{"formula": "IrMoTi2Si4", "sg": "Pm", "case": "-4.5% biaxial strain parallel to (001)", "xc": "PBE", "volume [Å³ per atom]": 14}